DFT results

Q: What does PET-OMAD-S (machine-learned potential) give for ZrW2TiC4 (C2/m) (+1.6% biaxial strain in the (001) plane)?
A: The atomic volume is 10.9 A^3/atom.